crystal	space group	system	measured	theory	remark	result
Nb$_2$IrSi$_2$	P4/mbm, No. 127	-	-	PBEsol	without LO-TO splitting	highest phonon wavenumber at q = 0 (without LO–TO splitting) 478 cm^-1
AgCu$_9$ (110) surface	Pmmm, No. 47	8.3 Å thick	-	WC	-	electron work function 4.73 eV
Ca$_2$Ag$_4$ZnAl$_3$	P$\bar{4}$m2, No. 115	neutral O$_{\mathrm{i}}$, supercell of 30 atoms	-	r2SCAN	-	maximum change in position of a host atom 0.514 angstrom
Ag$_3$Al	-	(11$\bar{2}$0) slab, with a thickness of about 9 Å	-	HSE06	-	near-Fermi-level density of states (DOS, window half-width ≈ 0.2 eV) 0.263 states/eV per atom
Al2PSb	R3m	(11-20) surface, 8.2 Å film	-	HSE06	-	average nearest-neighbor distance 2.451 angstrom; slab thickness between the outermost nuclei 7.253 angstrom; shortest interatomic distance d$_{min}$ 2.312 angstrom
Ba3MnSn2O9	P-3m1	Pb substituting for Sn, 1 in 4	-	PBEsol	-	net magnetic moment of the simulation cell (spin only) 6 μ_B; maximum spin magnetic moment on a single atom 2.517 μ_B
Pt$_4$AgCu$_5$ (101) surface	P4/mmm, No. 123	8.1 Å thick	-	HSE06	doubtful: it includes the strain energy of another functional's geometry	E$_{surf}$ 1.65 J/m²
MoNiCu (11$\bar{2}$0) surface	P$\bar{6}$m2, No. 187	8.2 Å thick	-	HSE06	-	near-Fermi-level density of states (DOS, window half-width ≈ 0.2 eV) 0.680 states/eV per atom
HfSbTe	Immm	(100) surface, 9.6 Å film	-	HSE06	-	electron work function 4.40 eV
CuSn2GaO4	C2/m	(100) surface, 5.6 Å film	-	SevenNet-l3i5 (machine-learned potential)	-	E$_{surf}$ 0.23 J/m²
Mg$_3$TaIr$_4$	P4/mmm, No. 123	neutral Mg$_{\mathrm{Ta}}$, supercell of 32 atoms	-	LDA	-	near-Fermi-level density of states (DOS, window half-width ≈ 0.4 eV) 0.377 states/eV per atom
Sr7In3O2	P2/m	neutral In vacancy (next to 12 Sr), 24-atom cell	-	r2SCAN	-	near-Fermi-level density of states (DOS, window half-width ≈ 0.4 eV) 0.345 states/eV per atom
MgYSn$_2$	I4/mmm, No. 139	neutral Mg$_{\mathrm{Sn}}$, supercell of 36 atoms	-	r2SCAN	-	average displacement of first-nearest-neighbor atoms away from the defect site -0.026 angstrom; maximum change in position of a host atom 0.119 angstrom
In2CuMnS4	I-42m	Al substituting for Mn, 1 in 4	-	PBEsol	-	cell length a 5.618 angstrom; c lattice constant 11.22 angstrom; mean dopant–neighbour distance over the 4 closest atoms 2.301 angstrom; relative change in volume per atom 1.342 %
Ti$_3$TaIn$_2$C$_2$ (11$\bar{2}$0) surface	P3m1, No. 156	4.7 Å thick	-	PBEsol	-	electron work function 3.88 eV
ZrMoWO$_8$	Cm, No. 8	-	-	OFR2	doubtful: it relaxed to a cell whose proportions differ from the given one's by over 8%	energy at which optical absorption first reaches 10 per micrometre 3.426 eV; reflectance at 589 nm 17.30 %; refractive index at a wavelength of 589 nm 2.424; extinction coefficient κ (λ = 589 nm) 0.000; refractive index at a wavelength of 193 nm 1.986; extinction coefficient κ (λ = 193 nm) 1.287
RuWO$_5$	Pmma, No. 51	neutral v$_{\mathrm{O}}$ (next to 2 O, 1 Ru and 2 W), supercell of 28 atoms	-	HSE06	-	near-Fermi-level density of states (DOS, window half-width ≈ 0.4 eV) 0.136 states/eV per atom
ordered Mg$_{0.2}$Cd$_{0.8}$Se	Cm, No. 8	-	-	vdW-DF3-opt2	-	electron band mass 0.08 m_0
ZrGeSeTe$_3$	Cmc2$_1$, No. 36	two-dimensional crystal, 2 monolayers	-	HISS+SOC	-	theoretical E$_g$ 1.39 eV
ZrPd$_5$As	P4/mmm, No. 123	neutral v$_{\mathrm{As}}$, 28-atom simulation cell, with respect to the elemental phases	-	HSE06	doubtful: it includes the strain energy of another functional's geometry	defect formation enthalpy ΔH$_f$ 1.31 eV
ScMn$_6$Sn$_6$	P6/mmm, No. 191	Sb$_{\mathrm{Sn}}$ (site 3 of 3), 1/18 substitution	-	PBEsol	-	substitution energy E$_{sub}$ -0.25 eV
CaPd$_2$GeSi	I4mm, No. 107	-	-	BLYP	-	near-Fermi-level density of states (DOS, window half-width ≈ 0.4 eV) 0.519 states/eV per atom
calcium orthovanadate	C2/m, No. 12	Ge$_{\mathrm{V}}$, 1/8 substitution	undoped Ca3V2O8 (R3c): optical gap = 3.5 eV (fundamental absorption boundary, optical absorption)	RS-DDH	doubtful	theoretical largest spacing between adjacent energy levels near the Fermi level 3.095 eV
Ti2Rh6B	Fm-3m	(111) surface, 9.0 Å film	-	PBEsol	-	near-Fermi-level density of states (DOS, window half-width ≈ 0.2 eV) 0.930 states/eV per atom
La$_8$P$_4$S$_3$	C2/m, No. 12	-	-	r2SCAN	-	ΔH$_f$ -1.98 eV/atom
SrCu$_3$	-	(11$\bar{2}$0) slab, thickness of about 10 Å, with substitution of the outermost Cu by Au	-	vdW-DF2	-	electron work function 3.88 eV
MgPt$_5$Ga	P4/mmm, No. 123	neutral v$_{\mathrm{Pt}}$ (12-fold site), supercell of 28 atoms	-	r2SCAN	-	near-Fermi-level density of states (DOS, window half-width ≈ 0.4 eV) 0.615 states/eV per atom
Hg$_3$SeTe$_2$	Imm2, No. 44	-	-	r2SCAN	-	cell length a 4.565 angstrom; cell length b 13.69 angstrom; c lattice constant 6.421 angstrom; density ρ 7.747 g/cm3; average nearest-neighbor distance 2.737 angstrom; shortest interatomic distance d$_{min}$ 2.679 angstrom
SrTa$_4$O$_{11}$	P6$_3$22, No. 182	Sb$_{\mathrm{Ta}}$ (site 1 of 2), 1/8 substitution	-	r2SCAN	doubtful	substitution energy E$_{sub}$ 5.55 eV
RuTlF6	R-3m	(11-20) surface, 3.9 Å film	-	HISS	-	CBM depth below vacuum 5.78 eV
Co$_2$Sn$_3$ (0001) surface	P6$_3$/mmc, No. 194	6.3 Å thick	-	HSE06	doubtful: it includes the strain energy of another functional's geometry	E$_{surf}$ 0.85 J/m²
Cs$_2$SrCdAs$_2$	P$\bar{4}$m2, No. 115	neutral Ar$_{\mathrm{i}}$, supercell of 48 atoms	-	r2SCAN+D3(BJ)	-	theoretical largest spacing between adjacent energy levels near the Fermi level 1.032 eV; theoretical HOMO-LUMO gap 1.032 eV